PET-OMAD-S (machine-learned potential) gives the (100) surface of HgZn4S4Se in Imm2 (3.9 Å film) a surface energy of 0.3 J/m2. LAK predicts that TaVMnOs in #139 has a density of states within about 0.4 eV of the Fermi level of 0.735 states/eV per atom. r2SCAN+SOC gives a neutral In vacancy (next to 12 In) in ordered In0.875Al0.125 in #225 (periodic cell with 32 atoms) (remark: doubtful) a density of states within about 0.4 eV of the Fermi level of 0.521 states/eV per atom. MS-PBEl predicts that a 2D slab of HfPtS3Se in #6 (1L) (remark: doubtful: it includes the strain energy of another functional's geometry) has a formation energy of -0.9 eV/atom. r²SCAN gives distrontium iridium tetroxide in #139 a net magnetic moment of 0.1 μB/atom. As measured, Sr2IrO4 (I41/acd) has a saturation moment per atom of 0.0071 μB (polycrystal, 5 K, weak ferromagnet, value at 70 kOe, magnetometry). TM gives a Se dopant on a Te site in beryllium telluride in #166 (substituted fraction x = 1/26) (remark: doubtful: it includes the strain energy of another functional's geometry) a substitution energy of -0.8 eV. r²SCAN predicts that Mg2CdHgTeSe3 in P1 has a volume of 29 Å³/atom. LDA predicts that a W dopant on a Ta site in tantalum disilicide in #151 (substituted fraction x = 1/9) has a density of states within about 0.4 eV of the Fermi level of 0.297 states/eV per atom.